First-principles data

## insertion reaction Nb(CH3)3Cl2 + SiH2 → Nb(SiH2CH3)(CH3)2Cl2 in the gas phase
collision theory for hard spheres 5 Å across results
remark: not checked against measurements; no saddle was found, and the real rate may be far lower; may be far slower at low pressure; a second search found a slower path, over a saddle
common logarithm of an upper bound on the second-order rate coefficient in cm³ molecule⁻¹ s⁻¹ at 100 °C in the infinite-pressure limit: -9.4
common logarithm of an upper bound on the second-order rate coefficient in cm³ molecule⁻¹ s⁻¹ at 200 °C in the infinite-pressure limit: -9.3
common logarithm of an upper bound on the second-order rate coefficient in cm³ molecule⁻¹ s⁻¹ at 300 °C in the infinite-pressure limit: -9.3
common logarithm of an upper bound on the second-order rate coefficient in cm³ molecule⁻¹ s⁻¹ at 400 °C in the infinite-pressure limit: -9.2

## gas-phase ligand exchange Al(CH3CH(CH3)O)(CH3)2 + AlH3 → AlH(CH3CH(CH3)O)(CH3) + AlH2(CH3)
collision-limit rate theory on r2SCAN-D4//ωB97X-D3(BJ) results
remark: not checked against measurements; no saddle was found, and the real rate may be far lower; the pair may be trapped as a complex
common logarithm of an upper bound on the second-order rate coefficient in cm³ molecule⁻¹ s⁻¹ at 100 °C in the infinite-pressure limit: -9.5
common logarithm of an upper bound on the second-order rate coefficient in cm³ molecule⁻¹ s⁻¹ at 200 °C in the infinite-pressure limit: -9.4
common logarithm of an upper bound on the second-order rate coefficient in cm³ molecule⁻¹ s⁻¹ at 300 °C in the infinite-pressure limit: -9.4
common logarithm of an upper bound on the second-order rate coefficient in cm³ molecule⁻¹ s⁻¹ at 400 °C in the infinite-pressure limit: -9.3

## the gas-phase oxidative addition Ru(cymene) + HCl → RuH(cymene)Cl, cymene: p-cymene
collision theory for hard spheres 5 Å across results
remark: not checked against measurements; no saddle was found, and the real rate may be far lower; needs a change of spin, so may be far slower; may be far slower at low pressure
upper bound on log10(k∞/cm³ molecule⁻¹ s⁻¹) on the singlet surface at 100 °C: -9.4
upper bound on log10(k∞/cm³ molecule⁻¹ s⁻¹) on the singlet surface at 200 °C: -9.4
upper bound on log10(k∞/cm³ molecule⁻¹ s⁻¹) on the singlet surface at 300 °C: -9.3
upper bound on log10(k∞/cm³ molecule⁻¹ s⁻¹) on the singlet surface at 400 °C: -9.3

## bimolecular gas-phase exchange TaBr5 + AlI3 → TaBr4I + AlBrI2
collision-limit rate theory on r2SCAN-D4//ωB97X-D3(BJ) results
remark: not checked against measurements; no saddle was found, and the real rate may be far lower
common logarithm of an upper bound on the second-order rate coefficient in cm³ molecule⁻¹ s⁻¹ at 100 °C in the infinite-pressure limit: -9.9
common logarithm of an upper bound on the second-order rate coefficient in cm³ molecule⁻¹ s⁻¹ at 200 °C in the infinite-pressure limit: -9.9
common logarithm of an upper bound on the second-order rate coefficient in cm³ molecule⁻¹ s⁻¹ at 300 °C in the infinite-pressure limit: -9.8
common logarithm of an upper bound on the second-order rate coefficient in cm³ molecule⁻¹ s⁻¹ at 400 °C in the infinite-pressure limit: -9.8

## gas-phase protolysis Rh(Me-amd)(CO)2 + HI → RhI(CO)2 + HMe-amd, HMe-amd: N,N'-dimethylacetamidine, Me-amd: N,N'-dimethylacetamidinate
collision-limit rate theory on ωB97M-V//ωB97X-D3(BJ) results
remark: this method missed its lab check on rates; no saddle was found, and the real rate may be far lower; the pair may be trapped as a complex
common logarithm of an upper bound on the second-order rate coefficient in cm³ molecule⁻¹ s⁻¹ at 100 °C in the infinite-pressure limit: -9.9
common logarithm of an upper bound on the second-order rate coefficient in cm³ molecule⁻¹ s⁻¹ at 200 °C in the infinite-pressure limit: -9.7
common logarithm of an upper bound on the second-order rate coefficient in cm³ molecule⁻¹ s⁻¹ at 300 °C in the infinite-pressure limit: -9.6
common logarithm of an upper bound on the second-order rate coefficient in cm³ molecule⁻¹ s⁻¹ at 400 °C in the infinite-pressure limit: -9.5

## RhCl(CO)2 + (CH3)3CNH2 → Rh((CH3)3CNH)(CO)2 + HCl (protonolysis, gas phase)
collision-limit rate theory on CCSD(T)//ωB97X-D3(BJ) results
remark: the same calculation in ωB97M-V missed its lab check on rates; no saddle was found, and the real rate may be far lower; the pair may be trapped as a complex
common logarithm of an upper bound on the second-order rate coefficient in cm³ molecule⁻¹ s⁻¹ at 100 °C in the infinite-pressure limit: -18.5
common logarithm of an upper bound on the second-order rate coefficient in cm³ molecule⁻¹ s⁻¹ at 200 °C in the infinite-pressure limit: -17.0
common logarithm of an upper bound on the second-order rate coefficient in cm³ molecule⁻¹ s⁻¹ at 300 °C in the infinite-pressure limit: -16.0
common logarithm of an upper bound on the second-order rate coefficient in cm³ molecule⁻¹ s⁻¹ at 400 °C in the infinite-pressure limit: -15.2

## AlF3 + CH3CH(CH3)OH → Al(CH3CH(CH3)O)F2 + HF (protonolysis, gas phase)
collision-limit rate theory on PBE0-D3(BJ)//ωB97X-D3(BJ) results
remark: the same calculation in ωB97M-V missed its lab check on rates; no saddle was found, and the real rate may be far lower; the pair may be trapped as a complex
common logarithm of an upper bound on the second-order rate coefficient in cm³ molecule⁻¹ s⁻¹ at 100 °C in the infinite-pressure limit: -15.5
common logarithm of an upper bound on the second-order rate coefficient in cm³ molecule⁻¹ s⁻¹ at 200 °C in the infinite-pressure limit: -14.5
common logarithm of an upper bound on the second-order rate coefficient in cm³ molecule⁻¹ s⁻¹ at 300 °C in the infinite-pressure limit: -13.8
common logarithm of an upper bound on the second-order rate coefficient in cm³ molecule⁻¹ s⁻¹ at 400 °C in the infinite-pressure limit: -13.3

## bimolecular gas-phase exchange GaF3 + TiCl4 → GaClF2 + TiCl3F
collision theory for hard spheres 5 Å across results
remark: not checked against measurements; no saddle was found, and the real rate may be far lower
common logarithm of an upper bound on the second-order rate coefficient in cm³ molecule⁻¹ s⁻¹ at 100 °C in the infinite-pressure limit: -9.6
common logarithm of an upper bound on the second-order rate coefficient in cm³ molecule⁻¹ s⁻¹ at 200 °C in the infinite-pressure limit: -9.5
common logarithm of an upper bound on the second-order rate coefficient in cm³ molecule⁻¹ s⁻¹ at 300 °C in the infinite-pressure limit: -9.5
common logarithm of an upper bound on the second-order rate coefficient in cm³ molecule⁻¹ s⁻¹ at 400 °C in the infinite-pressure limit: -9.5

## oxidative addition reaction Rh(CH2CHCH2)(CO) + SiH4 → RhH(CH2CHCH2)(SiH3)(CO) in the gas phase
collision theory for hard spheres 5 Å across results
remark: not checked against measurements; no saddle was found, and the real rate may be far lower; may be far slower at low pressure
common logarithm of an upper bound on the second-order rate coefficient in cm³ molecule⁻¹ s⁻¹ at 100 °C in the infinite-pressure limit: -9.4
common logarithm of an upper bound on the second-order rate coefficient in cm³ molecule⁻¹ s⁻¹ at 200 °C in the infinite-pressure limit: -9.3
common logarithm of an upper bound on the second-order rate coefficient in cm³ molecule⁻¹ s⁻¹ at 300 °C in the infinite-pressure limit: -9.3
common logarithm of an upper bound on the second-order rate coefficient in cm³ molecule⁻¹ s⁻¹ at 400 °C in the infinite-pressure limit: -9.2

## the gas-phase ligand exchange CuCl + SiH3N(CH3)2 → Cu(N(CH3)2) + SiH3Cl
collision-limit rate theory on r2SCAN-D4//ωB97X-D3(BJ) results
remark: not checked against measurements; no saddle was found, and the real rate may be far lower; the pair may be trapped as a complex
common logarithm of an upper bound on the second-order rate coefficient in cm³ molecule⁻¹ s⁻¹ at 100 °C in the infinite-pressure limit: -21.3
common logarithm of an upper bound on the second-order rate coefficient in cm³ molecule⁻¹ s⁻¹ at 200 °C in the infinite-pressure limit: -18.7
common logarithm of an upper bound on the second-order rate coefficient in cm³ molecule⁻¹ s⁻¹ at 300 °C in the infinite-pressure limit: -17.0
common logarithm of an upper bound on the second-order rate coefficient in cm³ molecule⁻¹ s⁻¹ at 400 °C in the infinite-pressure limit: -15.8

## bimolecular gas-phase exchange GaF3 + AlI3 → GaF2I + AlFI2
collision theory for hard spheres 5 Å across results
remark: not checked against measurements; no saddle was found, and the real rate may be far lower; the pair may be trapped as a complex
common logarithm of an upper bound on the second-order rate coefficient in cm³ molecule⁻¹ s⁻¹ at 100 °C in the infinite-pressure limit: -9.6
common logarithm of an upper bound on the second-order rate coefficient in cm³ molecule⁻¹ s⁻¹ at 200 °C in the infinite-pressure limit: -9.6
common logarithm of an upper bound on the second-order rate coefficient in cm³ molecule⁻¹ s⁻¹ at 300 °C in the infinite-pressure limit: -9.6
common logarithm of an upper bound on the second-order rate coefficient in cm³ molecule⁻¹ s⁻¹ at 400 °C in the infinite-pressure limit: -9.5

## insertion reaction HfCl4 + SiCl2 → Hf(SiCl3)Cl3 in the gas phase
collision-limit rate theory on PW6B95-D3(BJ)//ωB97X-D3(BJ) results
remark: the same calculation in ωB97M-V missed its lab check on rates; no saddle was found, and the real rate may be far lower; may be far slower at low pressure; the bond is only partly broken in the product
common logarithm of an upper bound on the second-order rate coefficient in cm³ molecule⁻¹ s⁻¹ at 100 °C in the infinite-pressure limit: -9.7
common logarithm of an upper bound on the second-order rate coefficient in cm³ molecule⁻¹ s⁻¹ at 200 °C in the infinite-pressure limit: -10.1
common logarithm of an upper bound on the second-order rate coefficient in cm³ molecule⁻¹ s⁻¹ at 300 °C in the infinite-pressure limit: -10.7
common logarithm of an upper bound on the second-order rate coefficient in cm³ molecule⁻¹ s⁻¹ at 400 °C in the infinite-pressure limit: -11.1

## bimolecular gas-phase exchange InCl3 + Al(CH3)3 → In(CH3)Cl2 + Al(CH3)2Cl
collision theory for hard spheres 5 Å across results
remark: not checked against measurements; no saddle was found, and the real rate may be far lower
common logarithm of an upper bound on the second-order rate coefficient in cm³ molecule⁻¹ s⁻¹ at 100 °C in the infinite-pressure limit: -9.5
common logarithm of an upper bound on the second-order rate coefficient in cm³ molecule⁻¹ s⁻¹ at 200 °C in the infinite-pressure limit: -9.5
common logarithm of an upper bound on the second-order rate coefficient in cm³ molecule⁻¹ s⁻¹ at 300 °C in the infinite-pressure limit: -9.4
common logarithm of an upper bound on the second-order rate coefficient in cm³ molecule⁻¹ s⁻¹ at 400 °C in the infinite-pressure limit: -9.4

## homogeneous gas-phase protolytic reaction between HfF4 and N2H4 producing Hf(NH2NH)F3 and HF
collision-limit rate theory on PBE0-D3(BJ)//ωB97X-D3(BJ) results
remark: the same calculation in ωB97M-V missed its lab check on rates; no saddle was found, and the real rate may be far lower; a second search found a slower path, over a saddle
common logarithm of an upper bound on the second-order rate coefficient in cm³ molecule⁻¹ s⁻¹ at 100 °C in the infinite-pressure limit: -17.8
common logarithm of an upper bound on the second-order rate coefficient in cm³ molecule⁻¹ s⁻¹ at 200 °C in the infinite-pressure limit: -16.0
common logarithm of an upper bound on the second-order rate coefficient in cm³ molecule⁻¹ s⁻¹ at 300 °C in the infinite-pressure limit: -14.9
common logarithm of an upper bound on the second-order rate coefficient in cm³ molecule⁻¹ s⁻¹ at 400 °C in the infinite-pressure limit: -14.0

## the gas-phase protolysis Ni(acac)2 + CH3OH → Ni(CH3O)(acac) + Hacac, Hacac: acetylacetone (enol), acac: acetylacetonate
collision-limit rate theory on PBE0-D3(BJ)//ωB97X-D3(BJ) results
remark: the same calculation in ωB97M-V missed its lab check on rates; no saddle was found, and the real rate may be far lower; a ground state's spin is unsure
common logarithm of an upper bound on the second-order rate coefficient in cm³ molecule⁻¹ s⁻¹ at 100 °C in the infinite-pressure limit: -22.0
common logarithm of an upper bound on the second-order rate coefficient in cm³ molecule⁻¹ s⁻¹ at 200 °C in the infinite-pressure limit: -19.0
common logarithm of an upper bound on the second-order rate coefficient in cm³ molecule⁻¹ s⁻¹ at 300 °C in the infinite-pressure limit: -17.0
common logarithm of an upper bound on the second-order rate coefficient in cm³ molecule⁻¹ s⁻¹ at 400 °C in the infinite-pressure limit: -15.6

## insertion reaction SnCl4 + SiH2 → Sn(SiH2Cl)Cl3 in the gas phase
collision theory for hard spheres 5 Å across results
remark: not checked against measurements; no saddle was found, and the real rate may be far lower; one step's saddle wasn't found in DFT; may be far slower at low pressure
common logarithm of an upper bound on the second-order rate coefficient in cm³ molecule⁻¹ s⁻¹ at 100 °C in the infinite-pressure limit: -9.4
common logarithm of an upper bound on the second-order rate coefficient in cm³ molecule⁻¹ s⁻¹ at 200 °C in the infinite-pressure limit: -9.3
common logarithm of an upper bound on the second-order rate coefficient in cm³ molecule⁻¹ s⁻¹ at 300 °C in the infinite-pressure limit: -9.3
common logarithm of an upper bound on the second-order rate coefficient in cm³ molecule⁻¹ s⁻¹ at 400 °C in the infinite-pressure limit: -9.2